We ran r²SCAN with half a core hole on an O atom (neighbours Zn at 1.93 Å (which has 4 O), Zn at 1.96 Å (4 O), Zn at 2.03 Å (5 O), In at 2.21 Å (5 O)) in amorphous InGaZnO_x (In/Ga/Zn molar ratio 1/3/6) (quenched sample no. 3, free of defects, convolved with a 1 eV broadening function, energies calibrated on the observed peak of ZnO) (remark: such values missed their lab check; a learned potential made the glass) and found that its O K-edge absorption onset at a cross section of 0.25 Mb is 531.90 eV, its O K-edge XAS intensity-weighted average energy (IWAE, 528–548 eV) is 539.00 eV, its photon energy of the 1st of 3 absorption maxima at the oxygen K edge is 536.5 eV, its energy of the 2nd of 3 maxima in the oxygen K-edge X-ray absorption spectrum is 538.7 eV and its oxygen K-edge NEXAFS peak position (3rd peak out of 3) is 542.6 eV. When a metal with a share of the trapped electrons at an O vacancy holding one H (charge -1; with two electrons trapped on metals) in InGaZnO4 (amorphous, low density, 5.53 g/cm³) is calculated with HSE06 on r²SCAN geometries (remark: such values missed their lab check; a learned potential made the glass; some sites may ionize in a larger cell; some sites aren't minima in HSE06; some sites include a lasting rearrangement of the glass; most sites are probably less stable than at charge +1), the mean absolute ⁶⁷Zn quadrupolar coupling constant C_Q over 10 sites where that atom is Zn is 34.2 MHz, the min abs(C_Q) of ⁶⁷Zn over 10 sites where the atom is Zn is 18.3 MHz, the ⁶⁷Zn NMR quadrupolar coupling magnitude abs(C_Q), highest of 10 Zn sites is 51.2 MHz and the standard deviation (1σ) of the magnitude of the ⁶⁷Zn quadrupolar coupling constant C_Q over 10 Zn sites is 10.2 MHz. When the band of the torsion of OH bonded to Si (mixed with the C-C stretch of CH3 bonded to C; the higher in wavenumber of 2 such; one mode per cell) at the reacting site after the step O-H* + Hf(NEtMe)4 → O-Hf(NEtMe)3* + HNEtMe on amorphous SiO2 surface carrying 4.1 × 10¹⁴ OH/cm² (computational cell 1.5 nm² in area) is calculated with r²SCAN+rVV10 (remark: such values missed their lab check in r2SCAN+rVV10; one small patch, and a learned potential made the glass; the product may have lower forms), the harmonic wavenumber is 1037 cm⁻¹. We ran LC-ωPBE-D3(BJ)/SMD//B3LYP-D4 on Si–O scission in SiH3-OH by HF2⁻(aq) (explicit solvation by 3 further H2O, 1 mol dm⁻³ etchant, by an associative mechanism) (remark: this method missed its lab check) and found that its free energy of the pre-reaction complex with respect to the isolated reactants at 25 °C is 20.7 kJ/mol, its Gibbs energy change at 25 °C on going from the separated reactants to transition state 1 (Si-F formation accompanied by 2 H transfers) is 61.5 kJ/mol, its Gibbs free energy of the first intermediate (adduct) relative to the separated reactants at 25 °C is 29.5 kJ/mol, its TS2 free energy vs. free reactants (2 H transfers, 25 °C) is 35.4 kJ/mol, its ΔG of the second intermediate vs. separated reactants (adduct, 25 °C) is 16.2 kJ/mol and its relative Gibbs energy of the post-reaction complex (25 °C, separated reactants as zero) is -4.6 kJ/mol. When gaseous SiN (name: silicon mononitride) is calculated with binary-encounter-Bethe (BEB) theory on Hartree-Fock orbitals with an ωB97M-V threshold (remark: not checked against measurements), the total electron ionization cross section at 12 eV is 0.278 Å², the total electron ionization cross section at 15 eV is 0.955 Å², the total electron ionization cross section at 20 eV is 2.18 Å², the total electron ionization cross section at 30 eV is 3.66 Å², the total electron ionization cross section at 50 eV is 4.69 Å² and the total electron ionization cross section at 70 eV is 4.82 Å². We ran r2SCAN on C on Al's site next to F on O's site in α-Al2O3 (R-3c) (charge +2, C1 symmetry) and found that its mean C–O distance (defect C to 3 O neighbours) is 1.299 angstrom, its mean F–Al distance (defect F to 2 Al neighbours) is 1.862 angstrom and its total spin magnetic moment is 0 Bohr magnetons. We ran harmonic transition-state theory on optB88-vdW//rev-vdW-DF2 on the reaction Ru(C2H5)Cp(CO)2* → Ru(C2H4)Cp(CO)2* + H* on Ru(0001) precovered with 7.5 H per nm² (slab area 1.59 × 10⁻¹⁴ cm² per cell) (remark: the same calculation in rev-vdW-DF2 missed its lab check on clean surfaces' barriers; may be too fast, as any rise to the separated fragments isn't counted) and found that its base-10 logarithm of the forward reaction rate constant in s⁻¹ at 200 °C is 6.2, its base-10 logarithm of the forward reaction rate constant in s⁻¹ at 300 °C is 7.4, its base-10 logarithm of the forward reaction rate constant in s⁻¹ at 400 °C is 8.2 and its log10 of the reactive sticking coefficient at 300 °C, neglecting site blocking by the layer is 0.0. We ran HSE06 ΔSCF on r²SCAN geometries on F on O's site next to interstitial N in monoclinic HfO2 (P21/c) (charge 0, on the O site with 3 Hf at 2.04 to 2.14 Å, atom: F with 3 Hf at 2.18 to 2.24 Å and 6 O at 2.28 to 2.65 Å, part of the defect) (remark: such values missed their lab check, which had only other elements) and found that its ΔEB(F 1s) relative to F_O (q = +1) is -0.79 eV. When the [Ni(H2O)6]3+ cation in aqueous media (octahedral, S = 1/2) is calculated with B3LYP-D4/C-PCM with no outer waters, the highest harmonic vibrational frequency is 3789 cm⁻¹. When the reaction H2O(g) → OH* + H* (dissociative adsorption) at two neighbouring atoms of a step's edge (bare Si and bare Si) on otherwise hydrogen-terminated Si(001) 2x1 surface with non-rebonded SB-type steps (slab model with a 4.73 nm² lateral cell) is calculated with r²SCAN+rVV10 (remark: this method missed its lab check on barriers; a lower path may exist; a spin crossing wasn't calculated), the energy barrier measured from the adsorbed state is 0.07 eV, the saddle-point energy relative to the separated reactants is -0.82 eV and the reverse activation energy is 2.08 eV. When interstitial F in 3R-MoS2 (R3m) (with the pure elements as reservoirs) is calculated with HSE06 (remark: a lower state may be missing; not checked against measurements), the formation energy for EF in the middle of the band gap is -0.22 eV, the most stable charge state with the Fermi level at midgap is -1 e, the formation energy at the VBM for charge state +1 is -0.26 eV and the formation energy at the VBM for charge state -1 is 0.45 eV. When the etch step *MoO + *O → MoO2(g) (the Mo is an adatom, and takes O from the terrace) on Mo(110) with 0.9×10¹⁴ cm⁻² O adsorbed on the terrace (periodic surface cell, 1.12 nm² in area) is calculated with RPBE//r²SCAN+rVV10 (remark: not checked against measurements; its electronic state is in doubt; other bonds change too), the reaction energy to the adsorbed products, before desorption is 0.09 eV. When the chromium–hafnium neutral-atom pair in isolation (lowest electronic state obtained, classical binary collision, repulsive part of the potential only, energy in the centre-of-mass frame) is calculated with scalar-relativistic LDA (remark: not checked against measurements), the σMT(E = 100 eV) is 3.76 Å², the σMT(E = 300 eV) is 2.50 Å², the σMT(E = 1000 eV) is 1.47 Å² and the σMT(E = 3000 eV) is 0.805 Å². We ran HSE06 ΔSCF on an O atom (bonded to 2 Ge at 1.74 to 1.75 Å with an angle of 129°; 4.6 Å into the amorphous GeO2 from the interface) in a stack of GeO2 on Ge(111) (remark: atoms' shifts narrowly missed their lab check; one small model of the interface) and found that its O 1s binding energy shift relative to the average inside the amorphous GeO2 is 0.01 eV. When the carbon–selenium neutral-atom pair in isolation (putative electronic ground state) is calculated with scalar-relativistic r²SCAN, the energy of the second-lowest electron configuration found relative to the lowest at r = 0.125 Å is 0.53 eV, the energy of the second-lowest electron configuration found relative to the lowest at r = 0.15 Å is 0.21 eV, the energy of the second-lowest electron configuration found relative to the lowest at r = 0.2 Å is 0.26 eV, the energy of the second-lowest electron configuration found relative to the lowest at r = 0.25 Å is 0.50 eV, the energy of the second-lowest electron configuration found relative to the lowest at r = 0.3 Å is 0.52 eV and the energy of the second-lowest electron configuration found relative to the lowest at r = 0.35 Å is 0.09 eV. When the reaction Hacac* → acac* + H* on Sc/Si-terminated ScSi(010) (axes c < a < b) (Hacac: acetylacetone (enol), acac: acetylacetonate) is calculated with harmonic transition-state theory on r²SCAN+rVV10//rev-vdW-DF2 (remark: the same calculation in rev-vdW-DF2 missed its lab check on barriers; the program warned about an electronic state), the base-10 logarithm of the forward reaction rate constant in s⁻¹ at 200 °C is 5.6, the base-10 logarithm of the forward reaction rate constant in s⁻¹ at 300 °C is 6.9, the base-10 logarithm of the forward reaction rate constant in s⁻¹ at 400 °C is 7.8, the log10 of the reverse rate constant in s⁻¹ at 300 °C, per site at unit coverages is -1.5 and the log10 of the reaction probability per gas-surface collision at 300 °C is 0.0. We ran r2SCAN on a free-standing 1.05 nm thick (110) film of RuAl (Pm-3m) (5 atomic layers, with 7.9 H atoms/nm² adsorbed in an ordered layer on the top face) (remark: magnetic here, unlike the bulk, perhaps spuriously) and found that its optimized spacing between layers 1 and 2, counted from the top surface is 2.117 angstrom, its optimized spacing between layers 2 and 3, counted from the top surface is 2.101 angstrom and its optimized spacing between layers 3 and 4, counted from the top surface is 2.098 angstrom. When an Al atom (bonded to 4 O at 1.75 to 1.87 Å; 0.7 Å into the amorphous Al2O3 from the SiO2/Al2O3 interface nearest the channel's lower face) in a stack of Al2O3/SiO2/Si(001) is calculated with HSE06 (remark: one small model of the interface), the Al IAO charge (ground state) is 1.39 e. We ran ωB97X-D3(BJ) on gaseous AlFCl⁻ (singlet, anion of: chlorofluoroaluminium) and found that its vibrational zero-point energy is 0.074 eV.